Task: estimate the rev-vdW-DF2//r2SCAN+rVV10 result for the removal of one surface atom as SiI(g) on I-covered 4H-SiC(112̄0) (bare starting surface, 1.9 I nm⁻²) (surface unit cell of 1.07 nm²) (remark: not checked against measurements; an upper bound).
Answer: removal energy at the easiest site found, with any ligands taken from the surface 8.29 eV

Task: estimate the DD-RSH-CAM result for P_{O} in α-quartz GeO₂ [No. 152].
Answer: minimum P–O interatomic distance in charge state +7 1.51 Å, P displacement from the ideal lattice site, charge state +7 2.78 Å, minimum P–O interatomic distance in charge state +6 1.50 Å, P displacement from the ideal lattice site, charge state +6 2.87 Å and P displacement from the ideal lattice site, charge state +3 1.96 Å

Task: estimate the DFT-PBEsol result for Pca2₁ Hf₀.₅Zr₀.₅O₂ with Si on 3.12% and Ce on 3.12% of the cation sites (fully relaxed, single Hf₁₅Zr₁₅SiCeO₆₄ SQS) (remark: not checked against measurements).
Answer: a-axis length 5.243 Å, b lattice parameter 5.031 Å and unit-cell dimension along the c axis 5.067 Å

Q: What does PBEsol ΔSCF on r2SCAN geometries give for Al on Ga's site next to Sc on Ga's site in wurtzite GaN [P63mc] (charge 0, atom: Sc with 4 N at 2.06 to 2.07 Å, part of the defect) (remark: such values missed their lab check, which had only other elements)?
A: The Sc 2p core-level binding energy shift relative to substitutional Sc on the Ga site in charge state 0 is 0.03 eV.

Q: What does r2SCAN+rVV10 give for the etch step NF3(g) → F (on 1 Mg) + NF2 (on 3 Mg and 1 O), with the surface's O-Mg and Mg-O parted (NF3 breaking its N-F bond) on uncovered MgO (100) crystal face (1.41 nm² supercell)?
A: The E_HOMO − E_vac of the slab before reaction is -5.47 eV, the position of the slab's lowest empty level prior to reaction, with the vacuum level set to zero is -1.40 eV and the change in surface-normal dipole per cell at the TS vs. the pre-reaction surface (outward positive) is -0.39 e Å.

Q: What does rev-vdW-DF2 with HSE06 band edges give for Asᵢ in ordered Mg₀.₂₅Zn₀.₇₅Se [No. 215] (ordered alloy, chemical potentials referenced to the elemental phases) (remark: a lower state may be missing; not checked against measurements)?
A: The defect formation enthalpy with the Fermi energy at midgap is 2.76 eV and the stable charge state q at midgap EF is 1 e.

Task: estimate the PBEsol on HSE06 geometries result for N on O's site next to Ta on Zr's site in monoclinic ZrO2 [P21/c] (charge +1, spin 1/2, on the O site with 3 Zr at a mean 2.09 Å, about C1 symmetry, nucleus: Zr with 6 O at 2.03 to 2.26 Å and 1 N at 2.25 Å, 2.25 Å from the atom with the most spin) (remark: hardly checked against measurements for such a metal; this charge is never the stable one; the isotropic part is numerically unsure by about 3 MHz; the isotropic part lacks core polarization).
Answer: isotropic component of the ⁹¹Zr hyperfine tensor 7.03 MHz

Task: estimate the transition-state theory on r2SCAN+rVV10 with PBEsol's prefactor result for one Pt adatom at the A step of Rh(111), the step with a square microfacet (remark: this method missed its lab check on barriers; the slab's magnetism may be an artefact).
Answer: terrace site-to-site jump frequency per path at 25 °C 6.2e+08 s⁻¹, terrace site-to-site jump frequency per path at 100 °C 2.9e+09 s⁻¹, terrace site-to-site jump frequency per path at 250 °C 1.8e+10 s⁻¹ and terrace site-to-site jump frequency per path at 400 °C 4.7e+10 s⁻¹

Q: What does BEEF-vdW on rescaled rev-vdW-DF2 geometries give for a single Ga-for-Co substitution 1.9 Å under the mixed Co–Si termination of CoSi₂(110) (remark: the same calculation in rev-vdW-DF2 missed its lab check on pure metals; metastable, as a structure with a displaced host atom lies lower)?
A: The Ga_Co defect formation energy with chemical potentials from gas-phase GaH₃ minus 3/2 H₂ for Ga and the ferromagnetic elemental solid for Co is 0.87 eV and the energy of segregation from the corresponding site 3.8 Å deep to this site (negative if favorable) is -0.13 eV.

Q: What does r2SCAN with semicore states give for an O atom (bonded to 1 Ga and 2 Zn at 1.85 to 2.02 Å) in non-crystalline Ga-Zn oxide of metal composition Ga:Zn = 1:1 (undefected host, quenched structure no. 5) (remark: such values missed their lab check; a learned potential made the glass)?
A: The electric quadrupole coupling constant C_Q of the O-17 nucleus is 2.79 MHz.

Q: What does DLPNO-CCSD(T)/CBS//B3LYP-D4 plus ωB97M-V/SMD solvation give for the cleavage of the Si–Br bond in Si(SiH₃)₃–Br (a cluster model of halogen-etched silicon) by HF in aqueous solution (with 1 more explicit water and 1 M etchant, adduct-forming associative path) (remark: this method missed its lab check; no saddle was found, so a constrained structure stands in for it; in ωB97M-V/SMD it lies below a neighboring minimum, so is no barrier from that side)?
A: The Gibbs energy of the Si–Br cleavage transition state (TS2) at 25 °C measured from the reactants at infinite separation is 43.1 kJ mol⁻¹.

Q: What does DFT (r2SCAN) give for a self-supporting film (orientation (111), thickness 1.19 nm) of Au [No. 225] (slab of 5 atomic layers, ordered N adlayer (6.8 atoms/nm²) on the top surface, 300 K, transport along [101̄]) (remark: not checked against measurements; the adsorbed layer is unstable against desorbing as molecules)?
A: The ballistic-limit G/W is 8.08 G₀/nm, the area-normalized ballistic conductance is 0.525 ×10¹⁵ S/m², the per-area ballistic conductance ratio (G/A)/(G/A)_bulk is 0.582, the σ/σ_bulk (same constant τ) is 0.386 and the ballistic conductance ratio G/G_clean (same crystallographic direction) is 0.562.

Task: estimate the ωB97M-V//ωB97X-D3(BJ) result for the product complex (PC) for the abstraction In(CH₃)₃(g) + NH₂(g) → In(CH₂)(CH₃)₂(g) + NH₃(g) (doublet state) (remark: not checked against measurements).
Answer: enthalpy change from the free reactants at 298 K -87.8 kJ mol⁻¹

Task: estimate the r2SCAN on HSE06 geometries result for Rh_{Al} in α-Al₂O₃ [No. 167] (charge -2, spin 1, about C3 symmetry, nucleus: O with 4 Al at 1.80 to 2.08 Å, 4.25 Å from the atom with the most spin, mean of 3 alike) (remark: in a test radical the isotropic part was over 25% off the all-electron value).
Answer: isotropic hyperfine parameter a for ¹⁷O -2.17 MHz and ¹⁷O dipolar hyperfine coupling T (A∥ = a_iso + 2T) -0.29 MHz

Task: estimate the r2SCAN ΔSCF on HSE06 geometries result for an As atom (bonded to 1 Si at 2.52 Å, 1 Ga at 2.59 Å and 2 In at 2.63 to 2.67 Å; bonded to the added Si; 1.9 Å into the In0.5Ga0.5As from the interface) at a Ga dangling bond (backed by two As and one O) with Si in place of the Ga (charge +1; spin moment 1 μB; 0.5 Å into the In0.5Ga0.5As from the interface) in a stack of Al₂O₃-covered, cation-terminated In₀.₅Ga₀.₅As(001) (remark: atoms' shifts narrowly missed their lab check; one small model of the interface; the alloy is an ordered stand-in; the mean of any spin-split line; the defect has rebonded away from its first site).
Answer: As 3d binding energy minus its average over interior sites of the In₀.₅Ga₀.₅As without the defect 0.62 eV

Task: estimate the DFT (r2SCAN) result for Ce on Ge's site in GeSi3 [P-4m2] (an ordered alloy) (remark: this charge state isn't settled; may be far off, from a poor partition).
Answer: Q_Bader(Ce), q = 0 1.42 e

Task: estimate the r2SCAN ΔSCF on r2SCAN+rVV10 geometries result for an I atom (bonded to 2 Hf of the surface) of reacted SiI4 (split into I3Si (on Hf and O) and I (on Hf)) on bare monoclinic HfO2(-111) (coverage 0.76 per nm²) (remark: its lab check passed, but had no case like this; other products may be lower).
Answer: I 3d5/2 binding energy (referenced to the vacuum level of the adsorbate-free surface, calibrated to one measured line) 623.95 eV

Task: estimate the rev-vdW-DF2 result for the band of the antisymmetric C-H stretch of CH3 bonded to N (the highest in wavenumber of 3 such; 2 modes per cell) at the reacting site after the step N-H* + Hf(NMe2)4 → N-Hf(NMe2)3* + HNMe2 on a-Si₃N₄ with NH₂ and NH surface densities of 4.3 and 4.3 nm⁻² (1.2 nm² supercell) (remark: one small patch, and a learned potential made the glass; the product may have lower forms).
Answer: average length of the stretching bonds 1.099 Å

Task: estimate the harmonic transition-state theory on RPBE//rev-vdW-DF2 result for the surface step Co(acac)3* + O* → Co(acac)2* + CH₃C(O)₂CHC(CH₃)O* on the cobalt (0001) surface (acac: acetylacetonate) (remark: the barrier may be far too high, as the path may not begin at the reactant's lowest pose; DFT didn't follow the whole path).
Answer: log10 of the forward rate coefficient in s⁻¹ per surface site at 200 °C, for unit coverages of the reactants 0.0, log10 of the forward rate coefficient in s⁻¹ per surface site at 300 °C, for unit coverages of the reactants 2.3, log10 of the forward rate coefficient in s⁻¹ per surface site at 400 °C, for unit coverages of the reactants 4.0 and log10(k_rev/s⁻¹) at 300 °C, per site at unit coverages 10.0

Task: estimate the ωB97M-V/SMD//B3LYP-D4 result for the second transition state for hydrolysis of the Ga–As bond in the GaAs cluster model Ga(OH)₂(H₂O)-AsH₂ in water (1 further explicit water, in pure water, hydrolysis; at this point: Ga-O forms and Ga-As breaks).
Answer: Wiberg bond order between the central Ga and the leaving As 0.60, charge of the departing As atom in the intrinsic atomic orbital basis 0.36 e and bond order (Wiberg) of the nascent Ga–O bond 0.12

Task: estimate the HSE06 + transition-state theory with r2SCAN prefactors result for an O vacancy capturing one H in amorphous In-Sc-O (In:Sc = 5:1) (per-site values, averaged) (remark: a learned potential made the glass; not checked against measurements; in r2SCAN it would probably ionise first at some sites).
Answer: common logarithm of the jump frequency in s⁻¹, lowest-barrier step from H on a metal to a hydroxyl group, charge +1, 100 °C -5.8, common logarithm of the jump frequency in s⁻¹, lowest-barrier step from H on a metal to a hydroxyl group, charge +1, 250 °C -0.4 and common logarithm of the jump frequency in s⁻¹, lowest-barrier step from H on a metal to a hydroxyl group, charge +1, 400 °C 2.7

Q: What does LAK on r2SCAN geometries give for an O atom (bonded to 2 Ga and 1 Zn at 1.82 to 1.95 Å) in In-Ga-Zn oxide (amorphous, 1:3:6 metal atomic ratio) (undefected host, quenched structure no. 6) (remark: such values missed their lab check; a learned potential made the glass)?
A: The electric quadrupole coupling constant C_Q of the O-17 nucleus is 3.71 MHz.

Q: What does DD-RSH-CAM give for Sr_{Ga} in monoclinic Ga₂O₃ (4i Wyckoff site, 6 O neighbours, mean distance 2.00 Å) (remark: a charge may not be stable; the carriers may be the host's own; the host's gap may be too wide; this method missed its lab check)?
A: The charge-state transition level (+1/0) referenced to the VBM is 1.85 eV and the charge-state transition level (+1/0) under the CBM is 3.87 eV.

Task: estimate the hybrid DFT (HSE06) result for an O vacancy near the interface of SiO2 on 4H-SiC(1-100) (1.3 Å into the amorphous SiO2 from interface 1, at a site bonded to 2 Si) (remark: one site in one model; this method missed its lab check).
Answer: isotropic HFCC (29Si) of the atom with the largest spin population, charge state +1 -1147.4 MHz

Task: estimate the HSE06 on r2SCAN geometries result for an O atom (bonded to 1 In and 3 Zn; 2.78 Å from the defect) at an O vacancy holding one H (charge -1; as H on metal; the missing O was bonded to 1 In and 3 Zn; nearest metals Zn at 1.5 Å, Zn at 1.9 Å, In at 2.2 Å, Zn at 2.7 Å and Zn at 2.9 Å) in non-crystalline In-Zn oxide of metal composition In:Zn = 1:3 (remark: such values missed their lab check; a learned potential made the glass; it may ionize in a larger cell; metals trap two of the electrons, and in HSE06 such forms are almost never as stable as charge +1).
Answer: electric quadrupole coupling constant C_Q of the O-17 nucleus -2.48 MHz

Task: estimate the r2SCAN ΔSCF on r2SCAN+rVV10 geometries result for an S atom (in a molecule with no bond to the surface; bonded to H and C) of intact adsorbed PhSH on Ru(0001) fully covered with fcc-site H (coverage = 0.99/nm2) (remark: its lab check passed, but had no case like this; a charge-transfer final state, so the main line may lie higher).
Answer: S 2p3/2 binding energy (referenced to the Fermi level, calibrated to one measured line) 163.33 eV

Task: estimate the ωB97M-V/SMD//B3LYP-D4 with 12 explicit outer waters result for H⁺ release from aqueous [GeF(H₂O)₂]⁺ to form dissolved [GeF(OH)(H₂O)] (remark: this method missed its lab check; the method's mean absolute error on like measurements is 1.6 log units).
Answer: acid dissociation constant (pKa) at 25 °C 0.4 and standard molar Gibbs energy of reaction at 25 °C 2.2 kJ mol⁻¹

Q: What does RPBE on r2SCAN geometries give for Geᵢ in Ni₂Si [No. 62] (remark: not checked against measurements; it pushes an atom of Si off its site)?
A: The heat of solution of Ge from bulk germanium is 3.88 eV.

Task: estimate the DFT (r2SCAN) result for interstitial N in HfZrO4 [Pc] (net spin 1 μB at charge 0 and 0 μB at charge -1).
Answer: configuration-coordinate difference ΔQ between the q = 0 and q = -1 equilibrium geometries 5.22 amu^½ Å and ΔR_max between charge states 0 and -1 0.66 Å

Task: estimate the TASK on r2SCAN geometries result for InAlP₂:Si (P-4m2, [Si] = 3.4×10²⁰ cm⁻³, 3.12% of In sites) (periodically doped ordered alloy, neutral impurities, r2SCAN cell parameters from before doping, excluding SOC) (remark: not checked against measurements).
Answer: change in VBM energy due to doping, with the host atom cores as reference -0.017 eV, unfolded spectral weight of the valence band maximum 97 %, Si character at the top of the valence band 0.1 %, ΔE_CBM (doped minus undoped, host cores aligned) -0.108 eV, Bloch character retained by the conduction band edge 85 % and Si-projected weight of the conduction-band edge 5.8 %

Q: What does ωB97M-V/SMD//B3LYP-D4 give for cleavage of Si-C in Si(OH)₃-C₂H₅(aq) under acid hydrolysis by H₃O⁺, cluster model of an as-deposited or plasma-exposed low-k dielectric film (3 extra explicit H2O, [etchant] = 1 M, direct, adduct-free alternative to the lowest pathway found) (remark: this method missed its lab check; probably too high, as the hydronium must stay beside the bond)?
A: The activation free energy at 25 °C (largest rise from the reactants or any earlier minimum) is 184.2 kJ mol⁻¹.

Q: What does DFT (r2SCAN) give for Na diffusion via vacancies in OsAl [No. 221] (Os-site substitutional–vacancy pair, vacancy also on the Os site)?
A: The Bader charge on Na at the saddle point is 0.73 e, the m_Na at the TS is 0 μB, the transition-state relaxation volume is 8.7 Å³, the shortest Na–Al separation in the transition-state geometry is 2.66 Å and the shortest Na–Os separation in the transition-state geometry is 2.96 Å.